DFT results

HISS run on monoclinic indium gallium zinc oxide (space group P2/m), sulfur substituting for oxygen (S_O), cation-ordered structure, O site coordinated by 2 Ga + 2 Zn, average distance 2.03 Å, total magnetic moment 1 μB for q = +1 and 0 μB for q = 0, metastable configuration for q = 0 (remark: one charge is never the lowest (negative U); such values missed their lab check) finished: photon energy of vertical emission on electron capture at charge +1, if radiative = 1.87 eV, vertical electron photoionization energy of the defect in charge state 0 = 3.59 eV, photon energy of vertical emission on hole capture at charge 0, if radiative = 0.45 eV, vertical optical transition energy for hole ionization at q = +1 = 2.18 eV
rev-vdW-DF2 run on amorphous SiO2 surface with 4.1 OH groups per nm², band of the symmetric Si-Cl stretch of Cl bonded to Si (mixed with the skeletal bend at SiH bonded to two Cl and O; one mode per cell) at the reacting site before the step O-SiHCl2* + H2O → O-SiHCl(OH)* + HCl (earlier: SiHCl3 binds at O-H and loses Cl as HCl), A_cell = 1.5 nm² (remark: not checked against measurements; one small patch, and a learned potential made the glass; less sure, as it couples to atoms that were held) finished: infrared band strength per cell for out-of-plane polarisation = 0.0 km/mol
r2SCAN+rVV10 run on OH-terminated amorphous HfO2 (6.7 OH nm⁻²), reaction C3H7Cl2OSi* + H2O → C3H8Cl2OSi + OH* at a full inhibitor layer of trichloro(propyl)silane (bound by Si(nPr)Cl3 + H* → SiC3H7Cl2* + HCl; 2.5 per nm²), slab cell with a surface area of 1.19 nm² (remark: one patch of a glass that a learned potential made) finished: Bader net atomic charge of the reacting Cl at the saddle point = -0.79 e, Bader net atomic charge of the reacting H at the saddle point = 0.65 e
binary-encounter-Bethe (BEB) theory on Hartree-Fock orbitals with an ωB97M-V threshold run on gaseous MoO(NH2)2, name: diamidooxomolybdenum (remark: not checked against measurements; Hartree-Fock's electronic state may differ from DFT's; a ground state's spin is unsure) finished: total ionization cross section at an incident electron energy of 8 eV = 0.188 Å², total ionization cross section at an incident electron energy of 10 eV = 0.657 Å², total ionization cross section at an incident electron energy of 12 eV = 1.13 Å², total ionization cross section at an incident electron energy of 15 eV = 2.26 Å², total ionization cross section at an incident electron energy of 20 eV = 4.49 Å², total ionization cross section at an incident electron energy of 30 eV = 7.76 Å²
transition-state theory on HSE06-D3(BJ)//r2SCAN+rVV10 run on Si(110), with one H on each top Si atom, etch step (*Si)(*SiH)2SiCl + HCl(g) → (*Si)(*SiH)SiCl2 + *SiH2 (HCl breaking the Si-Si chain bond), 1.25 nm² cell (remark: r2SCAN+rVV10 missed its lab check on barriers) finished: log₁₀[r(1 Torr, 25 °C)/s⁻¹] for reaction from the gas phase (r per free site) = -29.6, log₁₀[r(1 Torr, 250 °C)/s⁻¹] for reaction from the gas phase (r per free site) = -15.6, log₁₀[r(1 Torr, 600 °C)/s⁻¹] for reaction from the gas phase (r per free site) = -8.0, common logarithm of the rate coefficient in s⁻¹ for crossing the barrier from the adsorbed state at 25 °C = -23.8, common logarithm of the rate coefficient in s⁻¹ for crossing the barrier from the adsorbed state at 250 °C = -8.5
B3LYP-D4/C-PCM run on the transition state in the aqueous cleavage of the Ge-Si bond of GeH2(SiH3)-SiH3 (a cluster model of SiGe) by HF, 3 further explicit waters, etchant at 1 mol/L, direct path with no adduct; at this point: Ge-F forms, Ge-O forms, Ge-Si breaks and H transfer finished: d(Ge–Si) for the bond to the leaving group = 3.300 Å, modulus of the imaginary frequency ωi = 572 cm⁻¹, internuclear distance of the nascent Ge–F bond = 1.851 Å, entering group–reaction centre–leaving group angle = 165 °
HSE06 (relaxed in HSE06) run on peroxo species hosting self-trapped holes (charge state +2) in amorphous In-Ga-Zn-O (cation composition 1:4:1), on atoms within a few Å of an O site at the VBM, initially bonded to Ga (1.83 Å), Ga (1.84 Å) and Zn (1.96 Å), EF at the CBM, relative to the defect-free film (remark: a learned potential made the glass; not checked against measurements, and a related check on crystals missed; one site in one model) finished: defect formation energy, q = +2 = 3.86 eV
HSE06 on r2SCAN geometries run on amorphous multicomponent oxide with In, Ga and Zn cations in a mole ratio of 4:2:3, Zn atom (bonded to 5 O at 1.90 to 2.46 Å), pristine, quenched model 5 (remark: such values missed their lab check; a learned potential made the glass) finished: C_Q (e²qQ/h) of ⁶⁷Zn = -25.7 MHz